Calculated properties

formula  symmetry  case  method  result
FrTlY2Te4  P2/m, no. 10  -  DFT-HSE06  computed bandgap energy 1.69 eV
γ-manganese(IV) oxide  C2/m, no. 12  element: Mn  PBEsol+U+V (U and V by linear response)  largest magnetic moment on any atom calculated with PBEsol+U+V 2.79 Bohr magnetons